1. PdGe11O24 in C2, start: r²SCAN: GW (G0W0@r²SCAN) calculated band gap 4.1 eV
2. CsAsSe₂ in #15, Ge(As) defect: the study of a defect (r²SCAN, against HSE06's band edges, with one trapped carrier's self-interaction removed) impurity formation energy for a Fermi level at the center of the band gap 0.88 eV
3. NiBa₆Ge₁₄Si₉O₅₄ in #143: r2SCAN volume 14 Å³ per atom
4. ZrP in Fm-3m: r²SCAN+rVV10 G 85 GPa, Young's modulus 214 GPa
5. W₃Mn₂N₅ in #187: r2SCAN magnetic moment 0.0 μB/atom
6. CrCaBa₂O₆ in #225: r²SCANh calculated smallest direct gap 1.51 eV, ρ_calc 5.61 g cm⁻³, decomposition energy (negative if stable) 129 meV per atom
7. Re₄VB₃ (213) in #140: PBEsol electron work function 4.8 eV
8. Mo₁₇Ti₂HfFeNiS₃₉ in #1: r2SCAN calculated band gap 0.0 eV
9. MnNi23Sn8 in Amm2: r2SCAN volume 13 Å³ per atom
10. Y₄C₃ (100) in #220: r²SCAN+rVV10 VBM depth below vacuum (semi-local functional) 3.28 eV, electron affinity χ from a semilocal functional 2.56 eV
11. SnNi₁₅Hf₄ in #123, Cᵢ defect: r2SCAN binding energy for single-C insertion -1.38 eV, ΔV_rel(C_i) 8.1 Å^3, change in total magnetic moment of the cell on adding one C atom 0.00 Bohr magnetons
12. Al₂Pt₂Mg in #139: PBEsol magnetic moment 0.0 μB/atom
13. delafossite CoCuO₂ in #166: r²SCAN+U ρ_calc 6.54 g cm⁻³, decomposition energy (negative if stable) -6 meV per atom
14. PaAlBa₂O₆ in #225: r2SCAN ρ_calc 7.37 g cm⁻³, decomposition energy (negative if stable) 12 meV per atom, cohesive energy E_c 6.59 eV atom⁻¹
15. Ga₃CuO₅ in #12: r²SCAN+U+rVV10 magnetic moment 0.0 μB/atom
16. Cs3Mg2ZnAs3 in Pmmn: HSE06+D3 heat of formation -0.7 eV atom⁻¹
17. MoTiC₂ (01-15) in #160: r2SCAN surface energy σ 2.9 J/m²
18. Co₃Nb₂Ge in #194: r2SCAN energy of the lowest non-ferromagnetic order relative to the ferromagnetic state 44 meV per magnetic atom
19. CaHfN2 in I41/amd: r2SCAN volume 13 Å³ per atom
20. pyrite-type magnesium ditelluride: r2SCAN r2SCAN electronic dielectric constant 8.78
21. barium hexafluorogermanate (BaGeF₆) in #166: r²SCAN+rVV10 calculated band gap 7.1 eV
22. Al₇As₅S₃ in #26: r²SCAN+rVV10 volume 23 Å³ per atom
23. Cu₆Ni₃₀Ta₆KTe₆ in #65: r²SCAN+rVV10 volume 15 Å³ per atom
24. AuBaGe (10-13) in #194: r2SCAN electron work function 2.9 eV